According to DFT-r2SCAN, Sr2Zn4Ge3Bi (P-4m2) has a lightness (L*) of 77, a color coordinate a* of 0.00, a CIELAB yellow-blue coordinate b* of -4 and a chroma in the CIE L*a*b* colour space of 4.